First-principles data

We ran rVV10 on a two-dimensional crystal of Ta$_{2}$CrS$_{6}$ (C2/m) (2-layer slab) and found that its net moment is 0.3 μB/atom.
We ran LDA on a film with its surfaces parallel to the (110) planes of PtAu$_{3}$ (around 8 Å thick, {100} surface in the parent cubic setting, substitutional Fe on the outermost Au sites) and found that its net moment is 1.3 μB/atom.
We ran r2SCAN+rVV10 on Mn$_{2}$AlSi(110) surface (P4/mmm) (6.1 Å thick) and found that its net moment is 1.5 μB/atom.
We ran r2SCAN on RuIrCo$_{3}$(010) surface (Imm2) (5.3 Å thick) and found that its net moment is 1.5 μB/atom.
We ran HSE06 on alpha-TeVO$_{4}$(001) surface (18.1 Å thick) and found that its net moment is 0.2 μB/atom.
We ran PBEsol on FeCoPt$_{4}$Ni$_{3}$ (Cm) and found that its net moment is 0.9 μB/atom.
When CoNiCu$_{3}$(11$\bar{2}$0) surface (R3m) (7.4 Å thick) is calculated with HISS, the net moment is 0.6 μB/atom.
When LaMnSbO$_{6}$ (P312) is calculated with HISS, the net moment is 0.3 μB/atom.
We ran r2SCAN on DyNiIn$_{2}$ (Cmcm) and found that its net moment is 1.2 μB/atom.
When CoPt$_{3}$(110) surface (P4/mmm) (7.7 Å thick) is calculated with LDA (remark: doubtful), the net moment is 0.7 μB/atom.
We ran PBEsol on SrCoNi$_{2}$(11$\bar{2}$0) surface (R$\bar{3}$m) (4.0 Å thick) and found that its net moment is 0.7 μB/atom.
When RuCo$_{2}$Ni(11$\bar{2}$0) surface (R3m) (7.6 Å thick) is calculated with HSE06 (remark: doubtful: the run may have ended in a false, metastable or unconverged electronic or spin state), the net moment is 1.5 μB/atom.
When a film with its surfaces parallel to the (010) planes of Ca$_{2}$MnO$_{4}$ (thickness: approx. 14 Å, indexing: ordered cell) is calculated with r2SCAN, the net moment is 0.4 μB/atom.
When Cs$_{2}$NaCrF$_{6}$(110) surface (Fm$\bar{3}$m) (6.1 Å thick) is calculated with PBEsol, the net moment is 0.3 μB/atom.
We ran LDA on V$_{3}$B$_{4}$(010) surface (Immm) (6.0 Å thick) and found that its net moment is 0.2 μB/atom.
We ran mBEEF on Ti$_{3}$RhCo$_{4}$Ir$_{4}$ (P2/m) and found that its net moment is 0.6 μB/atom.